DFT results

Calculations on the (11-20) surface of Cd2HgSeTe2 (P3m1) (4.5 Å film) with r2SCAN yield an avg. NN distance r$_{NN}$ of 2.683 Å, a slab thickness between the outermost nuclei of 2.946 Å and a minimum atomic pair distance r$_{min}$ of 2.592 Å.
Calculations on a (101) film of MoNi (about 11 Å thick ({111} on the underlying cubic axes), with Co for the outermost Ni) with PBEsol yield an avg. NN distance r$_{NN}$ of 2.543 Å, an out-of-plane distance between the outermost atoms of 8.455 Å and a first-neighbor distance from a substitutional site to the film's host atoms of 2.488 Å.
With PBEsol, we obtain for the (10-10) surface of CoFe (R-3m) (4.3 Å film) an avg. NN distance r$_{NN}$ of 2.354 Å, a slab thickness between the outermost nuclei of 3.581 Å and a minimum atomic pair distance r$_{min}$ of 2.291 Å.
Calculations on a sheet of TiSnS4 (P2/m) (1 layer) with PBE+D3(BJ) yield an avg. NN distance r$_{NN}$ of 2.473 Å, an out-of-plane distance between the outermost atoms of 2.926 Å, a unit-cell parameter a of 3.511 Å and a unit-cell parameter b of 6.219 Å.